Calculations on MgTa6C3S6 (space group C2/m) with r2SCAN yield a Fermi-level DOS projected onto Ta 5d orbitals (per eV per Ta atom) of 0.43, a Fermi-level DOS projected onto C 2p orbitals (per eV per C atom) of 0.053 and a Fermi-level DOS projected onto S 3p orbitals (per eV per S atom) of 0.12.
Calculations on the calcium copper silicide Ca2CuSi2 (space group C2/m, #12) with r2SCAN yield a Fermi-level DOS projected onto Ca 3d orbitals (per eV per Ca atom) of 0.23, a Fermi-level DOS projected onto Cu 3d orbitals (per eV per Cu atom) of 0.12 and a Fermi-level DOS projected onto Si 3p orbitals (per eV per Si atom) of 0.40.
With r2SCAN, we obtain for intermetallic Zr2TaRh3 (space group Immm, #71) a Fermi-level DOS projected onto Zr 4d orbitals (per eV per Zr atom) of 0.40, a Fermi-level DOS projected onto Ta 5d orbitals (per eV per Ta atom) of 0.37 and a Fermi-level DOS projected onto Rh 4d orbitals (per eV per Rh atom) of 0.24.
With r2SCAN, we obtain for the europium nickel germanide EuNiGe3 (space group I4mm, #107) a Fermi-level DOS projected onto Eu 5d orbitals (per eV per Eu atom) of 0.20, a Fermi-level DOS projected onto Eu 4f orbitals (per eV per Eu atom) of 0.64, a Fermi-level DOS projected onto Ni 3d orbitals (per eV per Ni atom) of 0.32, a Fermi-level DOS projected onto Ge 4s orbitals (per eV per Ge atom) of 0.049 and a Fermi-level DOS projected onto Ge 4p orbitals (per eV per Ge atom) of 0.24.
Calculations on Sc4MgO (space group C2/c) with r2SCAN yield a Fermi-level DOS projected onto Sc 3d orbitals (per eV per Sc atom) of 1.10 and a Fermi-level DOS projected onto O 2p orbitals (per eV per O atom) of 0.042.
With r2SCAN, we obtain for intermetallic LaAlSn (space group P-6m2, #187) a Fermi-level DOS projected onto La 5d orbitals (per eV per La atom) of 0.24, a Fermi-level DOS projected onto La 4f orbitals (per eV per La atom) of 0.043, a Fermi-level DOS projected onto Al 3p orbitals (per eV per Al atom) of 0.083, a Fermi-level DOS projected onto Sn 5s orbitals (per eV per Sn atom) of 0.031 and a Fermi-level DOS projected onto Sn 5p orbitals (per eV per Sn atom) of 0.055.
Calculations on intermetallic Fe6CoIr (space group Cmmm, #65) with r2SCAN yield a Fermi-level DOS projected onto Fe 3d orbitals (per eV per Fe atom) of 0.25, a Fermi-level DOS projected onto Co 3d orbitals (per eV per Co atom) of 0.17 and a Fermi-level DOS projected onto Ir 5d orbitals (per eV per Ir atom) of 0.25.
Calculations on intermetallic BaCaMgGa (space group F-43m, #216) with r2SCAN yield a Fermi-level DOS projected onto Ba 5d orbitals (per eV per Ba atom) of 0.75, a Fermi-level DOS projected onto Ca 3d orbitals (per eV per Ca atom) of 0.57, a Fermi-level DOS projected onto Ga 4s orbitals (per eV per Ga atom) of 0.035 and a Fermi-level DOS projected onto Ga 4p orbitals (per eV per Ga atom) of 1.26.
With r2SCAN, we obtain for intermetallic MgHfZnGa (space group Pmmm, #47) a Fermi-level DOS projected onto Hf 5d orbitals (per eV per Hf atom) of 0.85, a Fermi-level DOS projected onto Zn 3d orbitals (per eV per Zn atom) of 0.010, a Fermi-level DOS projected onto Ga 4s orbitals (per eV per Ga atom) of 0.005 and a Fermi-level DOS projected onto Ga 4p orbitals (per eV per Ga atom) of 0.14.
Calculations on intermetallic La2Mg4RuPd (space group Amm2, #38) with r2SCAN yield a Fermi-level DOS projected onto La 5d orbitals (per eV per La atom) of 1.00, a Fermi-level DOS projected onto La 4f orbitals (per eV per La atom) of 0.11, a Fermi-level DOS projected onto Ru 4d orbitals (per eV per Ru atom) of 0.60 and a Fermi-level DOS projected onto Pd 4d orbitals (per eV per Pd atom) of 0.12.
With r2SCAN, we obtain for the barium yttrium silicide BaY2Si6 (space group P6/mmm, #191) a Fermi-level DOS projected onto Ba 5d orbitals (per eV per Ba atom) of 0.33, a Fermi-level DOS projected onto Y 4d orbitals (per eV per Y atom) of 0.52 and a Fermi-level DOS projected onto Si 3p orbitals (per eV per Si atom) of 0.32.
Calculations on intermetallic Sc4ZrNi5 (space group P4/mmm, #123) with r2SCAN yield a Fermi-level DOS projected onto Sc 3d orbitals (per eV per Sc atom) of 0.58, a Fermi-level DOS projected onto Zr 4d orbitals (per eV per Zr atom) of 0.85 and a Fermi-level DOS projected onto Ni 3d orbitals (per eV per Ni atom) of 0.49.